First-principles data

With DFT (LDA), we obtain for a H_{i}[0] center in tetragonal MnFeNi2 in P4/mmm, tetragonal (32-atom simulation cell) a density of electronic states g(E) within roughly 0.4 eV on either side of the Fermi level of 1.144 states/eV per atom, a M_tot per cell of 0.001 μB and a largest single-site spin moment (m_max) of 2.801 μB. With DFT (r2SCAN), we obtain for a Pb_{In} center (3-fold site) in hexagonal Ba3In5 in P6_3/mmc, hexagonal (1 out of 20) a density of electronic states g(E) within roughly 0.4 eV on either side of the Fermi level of 0.467 states/eV per atom. With DFT (r2SCAN), we obtain for orthorhombic LaRuIn4 in Pmma, orthorhombic an atomic volume of 23.6 Å3/atom. Calculations on TaH2 in Fm-3m with DFT (r2SCAN) yield a formation energy from the elements of -0.11 eV atom⁻¹. With DFT-PBEsol, we obtain for the (010) surface of Y6Sb5Se in C2/m (19.2 Å film) a density of electronic states g(E) within roughly 0.2 eV on either side of the Fermi level of 0.311 states/eV per atom. Calculations on a vanadium substitutional on W (site 1 of 2) in orthorhombic W3Mo3Al2 in Pmm2, orthorhombic (1 out of 12) with DFT (r2SCAN) yield a density of electronic states g(E) within roughly 0.4 eV on either side of the Fermi level of 0.391 states/eV per atom. Calculations on the (001) monoclinic La5Pt2 surface in C2/c, monoclinic (10.8 Å thin film) with SG4 yield a density of electronic states g(E) within roughly 0.2 eV on either side of the Fermi level of 1.316 states/eV per atom. With DFT-PBEsol, we obtain for a Ti_{Bi} center in tetragonal FeBi2O6 in P4_2/mnm, tetragonal (1 out of 8) (remark: doubtful) a substitution energy of -5.65 eV. Calculations on orthorhombic Pd10Au2InBi3 in Pmmm, orthorhombic with DFT (r2SCAN) yield a ρ_calc of 13.07 g/cm3, a mean NN distance of 2.860 Å, a cell parameter a of 5.901 Å, a b-axis lattice constant of 5.936 Å, a c of 7.975 Å and a mean In–neighbor distance (12 nearest neighbors) of 2.873 Å. Calculations on the (11-20) hexagonal NiSn surface in P6_3/mmc, hexagonal (13.7 Å thin film) with r2SCAN-L yield a workfunction of 4.49 eV. Calculations on the (110) tetragonal V4MnAl surface in P4/mmm, tetragonal (8.4 Å thin film) with r2SCAN+rVV10 yield a density of electronic states g(E) within roughly 0.2 eV on either side of the Fermi level of 0.995 states/eV per atom. With DFT (LDA), we obtain for a (110)-oriented slab of WIr (t ≈ 8 Å, outermost Ir atoms replaced with Al) a workfunction of 4.45 eV. With SCAN, we obtain for Ca3SbBr3 in Pm-3m an electron band mass of 0.41 m_e. With hybrid DFT (HSE06), we obtain for the (100) tetragonal WCoPt2 surface in I4/mmm, tetragonal (5.7 Å thin film) a largest single-site spin moment (m_max) of 2.085 μB. Calculations on a Li_{Pd} center (12-fold site) in tetragonal Pd5InGe in P4/mmm, tetragonal (1 out of 20) with DFT (r2SCAN) yield a density of electronic states g(E) within roughly 0.4 eV on either side of the Fermi level of 0.268 states/eV per atom. With DFT (r2SCAN), we obtain for the (100) tetragonal Ag2AuVS4 surface in I-42m, tetragonal (5.5 Å thin film) a VBM depth below vacuum of 6.06 eV. Calculations on a Sb_{As} center in tetragonal Sc2PAs in P4/mmm, tetragonal (1 out of 8) with DFT-PBEsol yield a substitution energy of 1.38 eV. With BEEF-vdW, we obtain for a neutral Pt-on-Sb antisite (site 2 of 3) in Sr2PtNi3Sb4 in P-4m2 (30-atom cell) a density of electronic states g(E) within roughly 0.4 eV on either side of the Fermi level of 0.606 states/eV per atom. Calculations on orthorhombic RuIr in Pmma, orthorhombic with DFT (r2SCAN) yield a cell parameter a of 4.321 Å, a b-axis lattice constant of 2.716 Å, a c of 4.718 Å, a ρ_calc of 17.59 g/cm3, a mean NN distance of 2.668 Å and a separation of the closest pair of atoms of 2.664 Å. With BEEF-vdW, we obtain for the (11-20) surface of Ba2RhNi in R3m (6.4 Å film) a density of electronic states g(E) within roughly 0.2 eV on either side of the Fermi level of 0.953 states/eV per atom, a spin polarization ratio near the Fermi energy of -11.20 % and a largest single-site spin moment (m_max) of 0.109 μB. With DFT-PBEsol, we obtain for a Bi_{Sn} center in cubic Sn6SiO8 in F-43m, cubic (8.33% Bi doping) (remark: doubtful: the moment doesn't fit the electron count, so bands are partly filled on this k-mesh) a theoretical max. energy gap near EF of 0.503 eV and a theoretical energy of the lowest unoccupied state relative to the highest occupied state of 0.000 eV. Calculations on the (001) surface of SrTcO3 in C2/m (8.2 Å film) with DFT (LDA) yield an E_vac − E_CBM of 4.21 eV. Calculations on a (10-10)-oriented slab of YPt2Ga (approximately 11 Å thick, indexed in the unit cell of the ordered structure) with v2-sregTM yield a workfunction of 3.72 eV. With r2SCAN+D4, we obtain for monoclinic Cd3Al2GaAs3Se3 in Cm, monoclinic an electron band mass of 0.10 m_e.